compound; space group; method; result
hexagonal Ru3Sc3AsP2; P-62m; r²SCAN; "minimum Ru–As interatomic distance 2.48 Å; minimum Ru–P interatomic distance 2.50 Å; minimum Sc–P interatomic distance 2.71 Å"
Li2SeBr6; P-31m; r2SCAN+rVV10 shifted to the HSE06 gap; "n(E ⊥ c) at 589 nm 2.80; refractive index n_c at 589 nm 2.68"
orthorhombic nickel digermanide (NiGe2); Cmce; r²SCAN; density of states at the Fermi energy 0.37 per eV per atom
cubic AlFeMnTa; F-43m; r2SCAN + SOC; spin-only magnetisation 0.99 T
La3Ni8Sn; R3m; r²SCAN; DOS at the Fermi level (SOC included) 0.72 per eV per atom
Rb2MnP2S6; P21/c; r2SCAN+rVV10; "shear modulus G 11.2 GPa; Young's modulus E 28.6 GPa; Poisson's ratio σ 0.28; ρ 2.87 g/cc; bulk modulus B 20.8 GPa; universal anisotropy 1.9"
trigonal Hg7K2; P-3m1; r²SCAN; "principal component of the electric field gradient at the potassium site -0.18 ×10²¹ V/m²; quadrupole asymmetry parameter for potassium 0.00; size of the K NMR quadrupolar coupling C_Q 0.268 MHz; highest pure quadrupole resonance frequency of potassium 0.134 MHz"
tetragonal GaMgLa2; P4/mmm; r²SCAN; "L* value 82; CIE a* 0.00; CIELAB b* -1; metric chroma C*_ab 1"
orthorhombic Rb5O2F; Cmcm; r2SCAN+rVV10; average volume per atom 31.1 Å³ per atom
monoclinic Ni5Fe2; C2/c; r²SCAN; density of states at the Fermi energy 0.88 per eV per atom
tetragonal MgLiCsS2; I-4m2; r2SCAN+rVV10; bulk elastic modulus 31 GPa
monoclinic Zn2Ni3La2; C2/m; r²SCAN; formation enthalpy -0.29 eV per atom